Computed values

According to PBEsol, ordered MgS0.25Se0.5Te0.25 in C2/m has a mean atomic volume of 20.9 Å^3/atom.